monoclinic hafnium dioxide, Si–Ti complex (Si_{Hf}–Ti_{Hf}), charge 0, C1 symmetry by PBEsol at r2SCAN's lattice => average Si–O bond length over 3 bonds to the defect Si 1.681 Å